{"compound": "baddeleyite (ZrO2)", "system": "point defect Tc_Zr, net spin moment: 3 μB for charge 0, 2 μB for charge -1", "method": "HISS", "ΔQ in the one-dimensional configuration coordinate diagram (0/-1) [amu^½ Å]": 1.28, "largest single-atom relaxation between charge states 0 and -1 [Å]": 0.13}
{"compound": "monoclinic HfO2(001) after fluorination, with 7.6 F atoms/nm² in bridge sites", "system": "surface O atom (bonded to 2 Hf, and to Si of the adsorbate; 0.1 Å below the adsorbate-free surface's top heavy atom) beside reacted trisilylamine (split into H6NSi2 (on Hf) and SiH3 (on O)), coverage = 0.95/nm2", "method": "r2SCAN ΔSCF on r2SCAN+rVV10 geometries", "remark": "its lab check passed, but had no case like this; one of several forms of this termination; the surface is metastable, as it has a lower form; other products may be lower", "O 1s BE (vs. E_vac of the adsorbate-free surface, one-point calibration to experiment) [eV]": 537.56, "O 1s core-level shift with respect to the substrate line [eV]": 1.12, "ΔBE_initial(O 1s) vs. substrate peak [eV]": 0.44, "O 1s final-state shift vs. the substrate line [eV]": 0.68}
{"compound": "diffusion of the pair of substitutional Mo and a vacancy on Al sites along the Σ5 (310)[001] symmetric tilt grain boundary in CsCl-type IrAl", "method": "DFT (PBEsol)", "remark": "not checked against measurements; not relaxed in its magnetic state", "Em along [001] [eV]": 2.14, "lowest-direction migration energy relative to bulk [eV]": -1.61, "migration barrier in the easiest direction minus the bulk's, plus the segregation energy [eV]": -3.16}
{"compound": "2-atom niobium nucleus on the clean InP(110) surface", "system": "putative global minimum, including any reaction with the surface", "method": "rev-vdW-DF2", "remark": "the same calculation in r2SCAN+rVV10 missed its lab check; an atom lies within the surface; the lowest form lies wholly beneath the top layer; it reacts with the surface, and a lower structure may well be missing", "formation energy per atom relative to the bulk metal [eV]": 0.68}
{"compound": "amorphous SiO2 with 4.1 OH per nm²", "system": "band of the torsion of OH bonded to Si (one mode per cell) at the reacting site before the step O-H* + O-MoOCl3* → (O)2MoOCl2* + HCl (earlier: MoOCl4 binds at O-H and loses Cl as HCl), 1.5 nm² cell", "method": "rev-vdW-DF2", "remark": "such values missed their lab check in r2SCAN+rVV10; one small patch, and a learned potential made the glass; less sure, as it couples to atoms that were held", "band position (harmonic approximation) [cm⁻¹]": 542}
{"compound": "β-Ga2O3", "space_group": "C2/m, No. 12", "system": "point defect S_O, charge +1, spin 1/2, on the O site with 3 Ga at a mean 1.91 Å, about C1 symmetry, nucleus: Ga with 4 O at 1.82 to 1.87 Å, 2.98 Å from the atom with the most spin", "method": "HSE06 hybrid DFT", "remark": "this charge is never the stable one; the isotropic part lacks core polarization", "Fermi contact term for ⁶⁹Ga [MHz]": -34.2, "⁶⁹Ga anisotropic hyperfine parameter b (A∥ = a + 2b) [MHz]": -0.88}
{"compound": "Si dangling bond back-bonded to two O and one Ge near the SiO2/Ge(001) interface", "system": "1.1 Å into the amorphous SiO2 from interface 2, total charge 0, reaction: Si• + H2 → Si-H + H", "method": "r2SCAN+rVV10 + transition-state theory with a kT/h prefactor", "remark": "one path at one site in one model; the bonds that change differ from those named; the released atom ends up bonded, not free; an end point may not be fully relaxed; the same calculation in HSE06 missed its lab check", "log10(k_reverse [s⁻¹]) at 125 °C, incl. ZPE": -1.9, "log10(k_reverse [s⁻¹]) at 400 °C, incl. ZPE": 4.4}
{"compound": "cubic Rh", "space_group": "Fm-3m, No. 225", "system": "cleavage fracture on a (111) plane decorated with Ta_Rh substitutional defects, 4.0 Ta atoms/nm² (1 per 4 primitive surface cells), charge-neutral supercell, cleaved between atomic layers 2.19 Å apart", "method": "RPBE on rescaled r2SCAN geometries", "remark": "not checked against measurements; may be of another magnetic state", "Griffith work of fracture after relaxation (both fracture surfaces together) [J m-2]": 3.98}
{"compound": "β-Si3N4(0001) slab with 6.0 F and 6.0 NH per nm² on its surface", "system": "C atom (bonded to 3 H and O; one of 4 alike) of intact adsorbed Hf(OMe)4, coverage = 0.67/nm2", "method": "r2SCAN on r2SCAN+rVV10 geometries", "remark": "at best metastable, as a reacted form is lower", "Bader effective charge of carbon in the ground state [e]": 0.55, "Bader atomic charge q(C) in the core-hole final state, hole charge counted [e]": -0.55, "screening electrons gained by the adsorbate with the core hole (Bader count, which overstates charge transfer)": 0.06, "spread of initial-state C 1s binding-energy shifts over like sites (maximum minus minimum) [eV]": 0.41}
{"compound": "hexagonal GaN", "system": "Mn_Ga–S_N center, charge +1, spin 2, about Cs symmetry, nucleus: Ga with 4 N at 1.94 to 1.98 Å, 3.13 Å from the atom with the most spin, mean of 2 alike", "method": "DD-PBE0 on HSE06 geometries", "remark": "the sign means little, as η is near 1", "⁶⁹Ga quadrupolar coupling constant CQ [MHz]": 8.16}
{"compound": "an adlayer of NO on Al/Ru-terminated RuAl(110)", "system": "1.01 nm² cell", "method": "rev-vdW-DF2", "work function of the adsorbate-covered surface at 7.9 per nm² [eV]": 5.33, "average Bader charge per adsorbate at a coverage of 7.9 nm⁻² [e]": -0.33, "work function of the adsorbate-covered surface at 8.9 per nm² [eV]": 5.41, "average Bader charge per adsorbate at a coverage of 8.9 nm⁻² [e]": -0.37, "work function of the adsorbate-covered surface at 11.8 per nm² [eV]": 6.14, "average Bader charge per adsorbate at a coverage of 11.8 nm⁻² [e]": -0.55}
{"compound": "O(2×2)/Ru(0001) surface with hcp-site O at 1/4 ML coverage", "system": "surface Ru atom (bonded to O and 9 Ru, and to 2 C and Cr of the adsorbate; 0.9 Å below the adsorbate-free surface's top heavy atom; one of 3 alike) beside intact adsorbed Cr(CO)6, coverage = 0.99/nm2", "method": "RPBE ΔSCF on r2SCAN+rVV10 geometries", "remark": "its lab check passed, but had no case like this; at best metastable, as a reacted form is lower", "EB(Ru 3d5/2) (EF = 0, calibrated to one experimental line) [eV]": 280.19, "Ru 3d5/2 core-level shift with respect to the substrate line [eV]": 0.20}
{"compound": "an extra Ge atom in amorphous Si4O5N2", "system": "charge 0, mean over cells", "method": "DD-PBE0 on r2SCAN geometries", "remark": "not checked against measurements; a learned potential made the glass", "diffusion barrier for 10 Å of travel starting at the global-minimum site [eV]": 3.72}
{"compound": "Si(100)-2×1 fully covered by Cl-Si-Si-Cl dimers", "system": "one impact of a neutral 75 eV Ar atom, incident along the surface normal, aim point 0.1 Å from the topmost Si, trajectory 0.75 Å from Cl (1.9 Å above the top) and 0.10 Å from a top Si, T = 0 K, depth measured down from the topmost host atom (negative above)", "method": "r2SCAN molecular dynamics", "remark": "one trajectory, not a mean", "projectile kinetic energy at 19.6 fs [eV]": 31.64, "projectile kinetic energy at 24.5 fs [eV]": 30.91, "projectile kinetic energy at 63.1 fs [eV]": 2.59, "projectile kinetic energy at 176 fs [eV]": 1.51, "projectile kinetic energy at 296 fs [eV]": 1.34, "projectile kinetic energy at 392 fs [eV]": 1.42}
{"compound": "gaseous Cu(allyl)2", "system": "name: bis(allyl)copper", "method": "G0W0@ωB97X-D3(BJ)//ωB97X-D3(BJ)", "remark": "not checked against measurements", "electron binding energy of occupied level 19, numbered downward from the highest with degenerate levels taken together [eV]": 16.1, "electron binding energy of occupied level 20, numbered downward from the highest with degenerate levels taken together [eV]": 16.2, "electron binding energy of occupied level 21, numbered downward from the highest with degenerate levels taken together [eV]": 18.5, "electron binding energy of occupied level 22, numbered downward from the highest with degenerate levels taken together [eV]": 21.5, "electron binding energy of occupied level 23, numbered downward from the highest with degenerate levels taken together [eV]": 25.1}
{"compound": "fifth transition state in the aqueous cleavage of the Si-N bond of Si(NH2)3-NH2 (a cluster model of silicon nitride) by H3PO4 with H3O⁺", "system": "3 further explicit waters, etchant at 1 mol/L, its parts already together, associative path; at this point: Si-N breaks", "method": "B3LYP-D4/C-PCM", "magnitude of the imaginary wavenumber [cm⁻¹]": 146}